DFT results

eight-atom substitutional C defect occupying (0,0), (0,1), (1,1), (1,2) on the B sublattice and (0,0), (0,1), (1,1), (1,2) on the N sublattice of hexagonal BN subjected to (+1.8, +0.2)% strain / r2SCAN ΔSCF energy and orbital transition dipole, with a fixed refractive index / radiative lifetime: 3.31 ns